(CH3)2NNH2 adsorbed on Ru(0001) precovered with 1.9 (Cp) per nm² (1.59 nm² cell) was studied in rev-vdW-DF2 (remark: this method missed its lab check on clean surfaces), where its adsorption energy (negative if bound) equals -1.28 eV.
NO adsorbed on Mo(110) precovered with 1.7 C6H6 per nm² (1.75 nm² cell) was studied in optB88-vdW//rev-vdW-DF2 (remark: the same calculation in rev-vdW-DF2 missed its lab check on clean surfaces), where its adsorption energy (negative if bound) equals -3.94 eV.
Within ωB97M-V//r²SCAN+rVV10, HfCp(NMe2)3 adsorbed on hydroxylated wurtzite ZnO(0001), with 5.6 bridging OH per nm² (adsorbed as the whole molecule, 0.92 per square nanometre) (remark: not checked against measurements; partly dissociated, with a bond stretched by over 18%; the slab has an unscreened polarization field; a bond of the surface opens) is found to have an adsorption energy (negative if bound) of -2.45 eV.
the AlCl₃ adsorbate on the Al termination of Al₃Ta(110) with an existing CH₃O adlayer (8.6 CH₃O nm⁻²) (simulation cell of 1.4 nm² in the surface plane) was studied in rev-vdW-DF2 (remark: this method missed its lab check on clean surfaces; the surface itself rearranges; the layer rearranges into a lower form than its reference; it may split as it lands), where its adsorption energy (negative if bound) equals -0.52 eV.
Within optB88-vdW//rev-vdW-DF2, I* on Si-terminated tetragonal MoSi₂(112) pre-covered with 1.8 C₆H₆ nm⁻² (simulation cell of 1.65 nm² in the surface plane) (remark: the same calculation in rev-vdW-DF2 missed its lab check on clean surfaces; an adsorbed state may be short-lived) is found to have an adsorption energy (negative if bound) of -2.65 eV.
Within optB88-vdW//rev-vdW-DF2, AlCl3 adsorbed on Al/Cu-terminated η2-CuAl(001) (axes b < c < a) (remark: the same calculation in rev-vdW-DF2 missed its lab check) is found to have an adsorption energy (negative if bound) of -2.28 eV and a formation energy (against Al(s), HCl(g) and H2(g)) of -5.56 eV.
CF₄ adsorbed on single-layer WS₂ without a substrate (adsorbed as the whole molecule, 0.72 per square nanometre) was studied in rev-vdW-DF2//r²SCAN+rVV10 (remark: not checked against measurements), where its adsorption energy (negative if bound) equals -0.15 eV.
TaCl5 adsorbed on fluorinated anatase TiO2(101), with 5.2 terminal F and 5.2 bridging F per nm² (coverage 0.86 per nm², intact) was studied in rev-vdW-DF2//r²SCAN+rVV10 (remark: not checked against measurements), where its adsorption energy (negative if bound) equals -0.46 eV.
Within optB88-vdW//rev-vdW-DF2, SiH3Cl adsorbed on Si-terminated MnP-type RhSi(011) (axes b < a < c) precovered with 4.4 CH2CHCH2 per nm² (simulation cell of 1.58 nm² in the surface plane) (remark: the same calculation in rev-vdW-DF2 missed its lab check on clean surfaces; an adsorbed state may be short-lived) is found to have an adsorption energy (negative if bound) of -0.43 eV.
Within rev-vdW-DF2, O₂ adsorbed on the clean TiC(100) surface (adsorbed as the whole molecule, 0.82 per square nanometre) (remark: the same calculation in r2SCAN+rVV10 missed its lab check; at best metastable, as a reacted form is lower in r2SCAN+rVV10) is found to have an adsorption energy (negative if bound) of -0.90 eV.
SiH3CH3 adsorbed on Si-terminated Mo3Si(110) precovered with 17.7 Si per nm² (1.35 nm² cell) was studied in rev-vdW-DF2 (remark: this method missed its lab check on clean surfaces; the search may have missed a lower arrangement of the layer), where its adsorption energy (negative if bound) equals -0.43 eV.
CH₄ adsorbate on the clean (110) surface of copper (adsorbed as the whole molecule, 0.93 per square nanometre) was studied in rev-vdW-DF2 (remark: the same calculation in r2SCAN+rVV10 missed its lab check), where its adsorption energy (negative if bound) equals -0.11 eV.
Within r²SCAN+rVV10//rev-vdW-DF2, adsorbed SiH₂Cl₂ on the Si-terminated tetragonal-phase WSi₂(112) slab with a preadsorbed CH₃ coverage of 4.8 nm⁻² (simulation cell of 1.24 nm² in the surface plane) (remark: the same calculation in rev-vdW-DF2 missed its lab check on clean surfaces) is found to have an adsorption energy (negative if bound) of -0.29 eV and a change in adsorption energy from the clean surface (positive if weaker) of 0.10 eV.
Al(iPr-amd)(C2H5)2 adsorbed on Al/Cu-terminated θ-CuAl2(101) (iPr-amd: N,N'-diisopropylacetamidinate) was studied in RPBE//rev-vdW-DF2 (remark: the same calculation in rev-vdW-DF2 missed its lab check), where its adsorption energy (negative if bound) equals 1.03 eV and its formation energy (against Al(s), CH4(g), NH3(g) and H2(g)) equals 11.60 eV.
Within HSE06-D3//r²SCAN+rVV10, EtOH adsorbed on GaN(0001), with three F for every four top Ga atoms (adsorbed as the whole molecule, 0.95 per square nanometre) (remark: not checked against measurements; the slab has an unscreened polarization field; a bond of the surface opens) is found to have an adsorption energy (negative if bound) of -2.13 eV.
SiH₄ adsorbed on Si-terminated TaSi₂(101̄2) precovered with 15.7 F per nm² (simulation cell of 1.53 nm² in the surface plane) was studied in RPBE//rev-vdW-DF2 (remark: the same calculation in rev-vdW-DF2 missed its lab check on clean surfaces; the surface itself rearranges; the layer rearranges into a lower form than its reference; an adsorbed state may be short-lived; it may split as it lands; the layer has a lower arrangement that the search missed; the search may have missed a lower arrangement of the layer; may include a further rebuilding of the surface), where its adsorption energy (negative if bound) equals 0.19 eV.